DFT results

According to r2SCAN meta-GGA, Mg on B's site in h-BN [P63/mmc] (net spin 1 μB at charge 0 and 0 μB at charge -1) (remark: it has rearranged away from the named sites; this method missed its lab check) has an ε(0/-) − Ev of 1.53 eV and an Ec − ε(0/-) of 3.26 eV.
According to r2SCAN meta-GGA, P_S in cubic ZnS (total magnetic moment 0 μB for q = +3 and 1 μB for q = +2) (remark: it has rearranged away from the named sites; one charge is never the lowest (negative U); one charge would lose its carrier to a band; this method missed its lab check) has an ε(3+/2+) − Ev of -0.53 eV and an Ec − ε(3+/2+) of 3.24 eV.
According to r2SCAN meta-GGA, the (Nb_Hf + Vac_O) complex in monoclinic HfO2 (most favourable atomic arrangement for each defect charge) (remark: not checked against measurements) has an ε(0/-) − Ev of 3.86 eV, a linear pressure coefficient of ε(0/-1) − E_VBM of 23 meV/GPa and a pressure coefficient of the (0/-1) transition level relative to the conduction band, as depth below the CBM of -18 meV/GPa.
At the HISS level, the (Sc_Si + Vac_C) complex in 4H-SiC [P6_3mc] (on a hexagonal C lattice site and a quasi-cubic Si lattice site, total spin moment 0 μB in the +1 charge state and 1 μB in the 0 charge state) (remark: this method missed its lab check) shows an ε(+/0) − Ev of 1.84 eV and an Ec − ε(+/0) of 1.85 eV.
At the HSE06 hybrid DFT level, Mo_Al in Al8SbAs7 [F-43m] (site 16e of an ordered alloy, neighbours 3×As and 1×Sb, ⟨d⟩ = 2.49 Å) (remark: less sure for a partly filled d or f shell) shows an ε(+/0) − Ev of 0.96 eV and an Ec − ε(+/0) of 0.71 eV.
At the HSE06 + a hydrogenic model with r2SCAN's band mass level, Te_P in InAlP2 [P-4m2] (remark: this method missed its lab check) shows an ε(+/0) − Ev of 2.22 eV and an Ec − ε(+/0) of 0.05 eV.
According to DD-RSH-CAM + a hydrogenic model with r2SCAN's band mass, Zn_i in tetragonal GeO2 (remark: a lower state may be missing; the host's gap may be too wide; this method missed its lab check) has an ε(2+/+) − Ev of 5.11 eV, an Ec − ε(2+/+) of 0.09 eV, an ε(+/0) − Ev of 5.17 eV and an Ec − ε(+/0) of 0.02 eV.
At the DD-RSH-CAM level, B_i in ceria (CeO2) [Fm-3m] (remark: r2SCAN misplaces the host's 4f levels; a lower state may be missing; this method missed its lab check) shows an ε(3+/2+) − Ev of 3.00 eV, an Ec − ε(3+/2+) of 2.13 eV, an ε(2+/+) − Ev of 3.40 eV and an Ec − ε(2+/+) of 1.74 eV.
At the HSE06 hybrid DFT level, interstitial oxygen in amorphous indium gallium zinc oxide (In:Ga:Zn = 4:1:1) (site hosting a peroxo group at defect charge 0, one O bound to two In (2.15, 2.37 Å) and the other to three In (2.15, 2.28, 2.38 Å)) (remark: a learned potential made the glass; not checked against measurements, and a related check on crystals missed; one site in one model; includes a lasting rearrangement of the glass) shows an ε(0/2-) − Ev of 1.38 eV.
At the DD-r2SCAN level, Pt_Al in corundum (Al2O3) (total magnetic moment 0 μB for q = +1 and 1 μB for q = 0) shows an ε(+/0) − Ev of 4.93 eV and an Ec − ε(+/0) of 5.22 eV.
According to PBEsol on r2SCAN geometries, an extra Ti atom in amorphous Si4O5N2 (mean over cells' lowest sites) (remark: not checked against measurements; a learned potential made the glass) has an ε(+/0) − Ev of 1.85 eV.
At the DD-RSH-CAM level, P_La in cubic La2O3 (at the 8a Wyckoff position with 6 O nearest neighbours, average distance 2.45 Å) (remark: r2SCAN misplaces the host's 4f levels; the host's gap may be too wide) shows an ε(2+/0) − Ev of 4.44 eV and an Ec − ε(2+/0) of 1.77 eV.
At the r2SCAN with HSE06 band edges level, Pt_i in Pb2ZrTiO6 [R3m] (remark: a lower state may be missing; spin-orbit coupling matters here, and is left out; less sure for a partly filled d or f shell; a charge may not be stable; an unsure finite-size correction; the host's gap is unsure) shows an ε(5+/4+) − Ev of 0.18 eV and an Ec − ε(5+/4+) of 3.70 eV.
According to r2SCAN meta-GGA, the (S_N + Vac_Ga) complex in GaN (most favourable atomic arrangement for each defect charge) (remark: not checked against measurements) has an ε(0/-) − Ev of 1.03 eV, a linear pressure coefficient of ε(0/-1) − E_VBM of -2 meV/GPa and a pressure coefficient of the (0/-1) transition level relative to the conduction band, as depth below the CBM of 37 meV/GPa.
According to r2SCAN meta-GGA, the (La_Zr + Y_Hf) complex in HfZrO4 [Pc] (chemically ordered alloy, most stable configuration at every charge state) (remark: the pair may not be bound; not checked against measurements) has an ε(0/2-) − Ev of 0.27 eV, a linear pressure coefficient of ε(0/-2) − E_VBM of 3 meV/GPa and a pressure coefficient of the (0/-2) transition level relative to the conduction band, as depth below the CBM of 10 meV/GPa.
According to HSE06 hybrid DFT, Sc_Ti in anatase TiO2 (total magnetic moment 0 μB for q = +1 and 1 μB for q = 0) (remark: the same atoms are lower as another defect; the spin is unsure; may be a broken-symmetry spin state; the host itself traps this carrier about as well) has an ε(+/0) − Ev of 0.69 eV and an Ec − ε(+/0) of 2.98 eV.
According to r2SCAN meta-GGA, Be_i in CDO (SiCOH), CH3/Si = 2/3 (mean over the most stable site of each cell) (remark: not checked against measurements; the glass is a bond-switching model) has an ε(2+/0) − Ev of 2.73 eV.
According to r2SCAN with HSE06 band edges, Co_Li in LiNbO3-type LiTaO3 (remark: less sure for a partly filled d or f shell; the carriers may be the host's own; a charge may not be stable; the host's gap is unsure; this method missed its lab check) has an ε(4+/3+) − Ev of 0.81 eV and an Ec − ε(4+/3+) of 4.63 eV.
At the PBEsol on r2SCAN geometries level, Ti dissolved interstitially in a-SiCN:H with 39% H (mean over the most stable site of each cell) (remark: not checked against measurements; the glass is a bond-switching model; this method may prefer other sites) shows an ε(+/0) − Ev of 1.64 eV.
According to HSE06 on r2SCAN geometries, an additional ruthenium atom in the amorphous TiSi2O6 matrix (mean over the most stable site of each cell) (remark: not checked against measurements; a learned potential made the glass; charge or spin leaves the guest in some cells) has an ε(2+/+) − Ev of 2.92 eV.
At the HSE06 hybrid DFT level, N on O's site next to Zr on Sc's site in cubic Sc2O3 [Ia-3] (in its lowest form at each charge) (remark: its two charges lie on unlike sites or axes; not checked against measurements) shows an ε(0/2-) − Ev of 5.48 eV, a linear pressure coefficient of ε(0/-2) − E_VBM of 20 meV/GPa and a pressure coefficient of the (0/-2) transition level relative to the conduction band, as depth below the CBM of -12 meV/GPa.
At the HISS level, As_Al in AlN (total magnetic moment 1 μB for q = -1 and 0 μB for q = -2) (remark: one charge is never the lowest (negative U); this method missed its lab check) shows an ε(-/2-) − Ev of 4.96 eV and an Ec − ε(-/2-) of 1.66 eV.
At the HSE06 hybrid DFT level, F_i in cubic In2O3 (remark: a lower state may be missing; the guest may have taken a host atom's site; the host's gap may be too narrow; this method missed its lab check) shows an ε(+/-) − Ev of 1.42 eV and an Ec − ε(+/-) of 1.19 eV.
At the HSE06 hybrid DFT level, Bi_Ti in rhombohedral BaTiO3 [R3m] (remark: spin-orbit coupling matters here, and is left out; the host's gap is unsure; this method missed its lab check) shows an ε(+/-) − Ev of 2.11 eV and an Ec − ε(+/-) of 2.05 eV.